Calculated properties

Calculations on RhCu4Al5 (space group P4/mmm) with PBEsol yield a bulk modulus of 141 GPa.